hydroxylated α-Al2O3(0001) slab with 15.3 bridging OH per nm² of surface, ordered monolayer of the silanetriol C6H3F5O3Si (O-H* + R-Si(OH)3 → O-Si(OH)2R* + H2O, R = pentafluorophenyl) by r2SCAN+rVV10 on rev-vdW-DF2 geometries (remark: not checked against measurements; the silanes aren't cross-linked; a small difference, which magnifies errors) => reaction energy per additional molecule as coverage goes from 2.56 to 3.41 nm⁻² (negative if favourable) 0.2 eV
pristine (100) face of MgO, ordered monolayer of the thiol C10H5F17S (R-SH → RS* + H*, R = 1H,1H,2H,2H-perfluorodecyl, H* on a surface anion) by BEEF-vdW on rev-vdW-DF2 geometries (remark: not checked against measurements; a small difference, which magnifies errors; at one density or more, protons moved, so the layer isn't quite the equation's product) => reaction energy per additional molecule as coverage goes from 2.84 to 3.25 nm⁻² (negative if favourable) -1.1 eV, reaction energy per additional molecule as coverage goes from 3.25 to 3.79 nm⁻² (negative if favourable) -2.0 eV
clean Ti(0001) single-crystal surface, ordered monolayer of the amine C10H6F17N (R-NH2 → RNH2*, R = 1H,1H,2H,2H-perfluorodecyl) by rev-vdW-DF2 (remark: not checked against measurements; r2SCAN+rVV10's magnetism here may be an artefact; a small difference, which magnifies errors; at one density or more, without spin, though the layer may be magnetic) => reaction energy per additional molecule as coverage goes from 2.25 to 2.69 nm⁻² (negative if favourable) -2.0 eV, reaction energy per additional molecule as coverage goes from 2.69 to 3.37 nm⁻² (negative if favourable) -1.7 eV
clean Ta(110) single-crystal surface, ordered monolayer of the carboxylic acid C7H6O2 (R-COOH → RCOO* + ½ H2, R = phenyl) by optB88-vdW on rev-vdW-DF2 geometries (remark: not checked against measurements; a small difference, which magnifies errors; at one density or more, a carboxylate has bent over, and binds through its carbon too) => reaction energy per additional molecule as coverage goes from 3.72 to 4.35 nm⁻² (negative if favourable) -3.4 eV, reaction energy per additional molecule as coverage goes from 4.35 to 5.21 nm⁻² (negative if favourable) -1.1 eV
clean Re(0001) single-crystal surface, ordered monolayer of the phosphonic acid C6H7O3P (R-PO(OH)2 → RPO3H* + ½ H2, R = phenyl) by rev-vdW-DF2 (remark: not checked against measurements; a small difference, which magnifies errors) => reaction energy per additional molecule as coverage goes from 3.81 to 4.36 nm⁻² (negative if favourable) -3.1 eV, reaction energy per additional molecule as coverage goes from 4.36 to 5.08 nm⁻² (negative if favourable) -3.3 eV
clean Pd(111) single-crystal surface, ordered monolayer of the phosphonic acid C4H11O3P (R-PO(OH)2 → RPO3H* + ½ H2, R = butyl) by optB88-vdW on rev-vdW-DF2 geometries (remark: not checked against measurements; r2SCAN+rVV10's magnetism here may be an artefact; a small difference, which magnifies errors) => reaction energy per additional molecule as coverage goes from 3.81 to 4.36 nm⁻² (negative if favourable) -0.9 eV, reaction energy per additional molecule as coverage goes from 4.36 to 5.09 nm⁻² (negative if favourable) -0.7 eV
clean Ru(0001) single-crystal surface, ordered monolayer of the amine C6H7N (R-NH2 → RNH2*, R = phenyl) by BEEF-vdW on rev-vdW-DF2 geometries (remark: not checked against measurements; a small difference, which magnifies errors; at one density or more, not every molecule is bonded to the surface) => reaction energy per additional molecule as coverage goes from 3.97 to 4.54 nm⁻² (negative if favourable) -0.5 eV
pristine (110) face of RuAl, ordered monolayer of the phosphonic acid C11H25O3P (R-PO(OH)2 → RPO3H* + ½ H2, R = undecyl) by rev-vdW-DF2 (remark: not checked against measurements; r2SCAN+rVV10's magnetism here may be an artefact; a small difference, which magnifies errors) => reaction energy per additional molecule as coverage goes from 3.19 to 3.99 nm⁻² (negative if favourable) -2.5 eV